Computed values

With r²SCAN+rVV10, we obtain for Si0.58Al0.42O1.79 glass (remark: a learned potential made the glass; this method failed its lab check; its conductivities tend to be low) an AF thermal conductivity at 100 K of 0.443 W/mK, an AF thermal conductivity at 150 K of 0.632 W/mK, an AF thermal conductivity at 200 K of 0.767 W/mK, an AF thermal conductivity at 250 K of 0.866 W/mK, an AF thermal conductivity at 400 K of 1.04 W/mK and an AF thermal conductivity at 500 K of 1.10 W/mK.
Calculations on Al0.38La0.31Hf0.24Zr0.07O1.655 glass with r²SCAN+rVV10 (remark: a learned potential made the glass) yield a harmonic specific heat at 100 K of 0.157 J/(g K), a harmonic specific heat at 150 K of 0.236 J/(g K), a harmonic specific heat at 200 K of 0.299 J/(g K), a harmonic specific heat at 250 K of 0.347 J/(g K), a harmonic specific heat at 300 K of 0.382 J/(g K) and a harmonic specific heat at 400 K of 0.428 J/(g K).
With r²SCAN, we obtain for amorphous Si93Mg7 oxynitride with 40% N (remark: a learned potential made the glass) a low-frequency dielectric constant of 5.933.
With r²SCAN+rVV10, we obtain for Si44Te56 glass (remark: a learned potential made the glass) a harmonic specific heat at 100 K of 0.179 J/(g K), a harmonic specific heat at 150 K of 0.218 J/(g K), a harmonic specific heat at 200 K of 0.243 J/(g K), a harmonic specific heat at 250 K of 0.259 J/(g K), a harmonic specific heat at 300 K of 0.269 J/(g K) and a harmonic specific heat at 400 K of 0.281 J/(g K).
With r²SCAN+rVV10, we obtain for Al0.5Si0.5OxNy glass (N/(N+O) = 0.35) (remark: a learned potential made the glass) a κ_min (Cahill-Pohl, 300 K) of 1.4 W/mK, a high-temperature limit of the Cahill-Pohl minimum thermal conductivity of 1.9 W/mK, a longitudinal acoustic (LA) sound velocity vLA of 8.23 km s⁻¹ and a shear wave speed of 4.65 km s⁻¹.
With r²SCAN, we obtain for Si0.6Y0.23Mg0.17O1.715 glass (remark: a learned potential made the glass) a formation energy of -3.128 eV atom⁻¹.
With r²SCAN+rVV10, we obtain for Hf0.69Sr0.31O1.69 glass (remark: a learned potential made the glass) a high-frequency dielectric constant of 3.83 and an εs of 17.3.
Calculations on Hf0.45Zr0.37Sc0.18O1.91 glass with r²SCAN+rVV10 (remark: a learned potential made the glass; this method failed its lab check; its conductivities tend to be low) yield an AF thermal conductivity at 600 K of 1.11 W/mK.
With r²SCAN+rVV10, we obtain for In0.65Ge0.22Hf0.13O1.675 glass (remark: a learned potential made the glass; this method failed its lab check; its conductivities tend to be low) an AF thermal conductivity at 600 K of 0.836 W/mK.
With r²SCAN+rVV10, we obtain for Hf0.6La0.3Si0.1O1.85 glass (remark: a learned potential made the glass) a harmonic specific heat at 500 K of 0.351 J/(g K) and a harmonic specific heat at 600 K of 0.362 J/(g K).
With r²SCAN+rVV10, we obtain for Hf0.42Ti0.31Al0.15Zr0.12O1.925 glass (remark: a learned potential made the glass; this method failed its lab check; its conductivities tend to be low) an Allen–Feldman (AF) thermal conductivity at T = 300 K of 0.930 W/mK and a thermal diffusivity (300 K) of 0.364 mm²/s.
With r²SCAN, we obtain for amorphous Ni67Zr33 (remark: a learned potential made the glass; some cells are partly ordered; this method failed its lab check) a total thermal conductivity (T = 600 K) of 9.56 W/mK.
With r²SCAN, we obtain for Co59Fe30P11 glass (remark: a learned potential made the glass; some cells are partly ordered) a harmonic specific heat at 100 K of 0.240 J/(g K), a harmonic specific heat at 150 K of 0.327 J/(g K), a harmonic specific heat at 200 K of 0.373 J/(g K), a harmonic specific heat at 250 K of 0.399 J/(g K), a harmonic specific heat at 300 K of 0.414 J/(g K) and a harmonic specific heat at 400 K of 0.431 J/(g K).
Calculations on an amorphous solid of 48.8% N, 51.2% Si by atoms, at 3.1 g/cm³ with r²SCAN+rVV10 (remark: a learned potential made the glass; this method failed its lab check; its conductivities tend to be low) yield an AF thermal conductivity at 600 K of 1.56 W/mK.
With r²SCAN+rVV10, we obtain for Si0.72Ca0.17Y0.11OxNy glass (N/(N+O) = 0.39) (remark: a learned potential made the glass) an average Born dynamical charge of calcium of 2.43 e, an average Born dynamical charge of nitrogen of -2.27 e, an average Born dynamical charge of oxygen of -1.94 e, an average Born dynamical charge of silicon of 3.17 e and an average Born dynamical charge of yttrium of 3.62 e.
Calculations on Se53Si47 glass with r²SCAN with HSE06's shift (remark: a learned potential made the glass; this method failed a lab check: Tauc gap, between like materials) yield a calculated Tauc band gap of 1.962 eV.
With r²SCAN+rVV10, we obtain for Si0.68Al0.18P0.14O1.98 glass (remark: a learned potential made the glass; this method failed its lab check; its conductivities tend to be low) an Allen–Feldman (AF) thermal conductivity at T = 300 K of 0.877 W/mK and a thermal diffusivity (300 K) of 0.515 mm²/s.
Calculations on Ge27Se47Si5Te21 glass with r²SCAN+rVV10 (remark: a learned potential made the glass; this method failed its lab check; its conductivities tend to be low) yield an Allen–Feldman (AF) thermal conductivity at T = 300 K of 0.135 W/mK and a thermal diffusivity (300 K) of 0.112 mm²/s.
With r²SCAN, we obtain for Ge11Se89 glass (remark: a learned potential made the glass) a low-frequency dielectric constant of 7.351.
Calculations on amorphous Si50Al29B21 oxide with r²SCAN+rVV10 (remark: a learned potential made the glass) yield a harmonic specific heat at 500 K of 1.02 J/(g K) and a harmonic specific heat at 600 K of 1.09 J/(g K).
Calculations on amorphous 43.4HfO2–16.4Al2O3–15.1La2O3–25TiO2 (mol%) with r²SCAN+rVV10 (remark: a learned potential made the glass; this method failed its lab check; its conductivities tend to be low) yield an AF thermal conductivity at 100 K of 0.376 W/mK, an AF thermal conductivity at 150 K of 0.531 W/mK, an AF thermal conductivity at 200 K of 0.649 W/mK, an AF thermal conductivity at 250 K of 0.736 W/mK, an AF thermal conductivity at 400 K of 0.879 W/mK and an AF thermal conductivity at 500 K of 0.925 W/mK.
Calculations on B12Co72Cr5P11 glass with r²SCAN (remark: a learned potential made the glass) yield a harmonic specific heat at 500 K of 0.477 J/(g K) and a harmonic specific heat at 600 K of 0.484 J/(g K).
With r²SCAN+rVV10, we obtain for amorphous Ti88Mg12 oxide (remark: a learned potential made the glass) a density of 3.86 g/cm^3.
Calculations on Ta0.8Hf0.2O2.4 glass with r²SCAN (remark: a learned potential made the glass) yield a low-frequency dielectric constant of 16.939.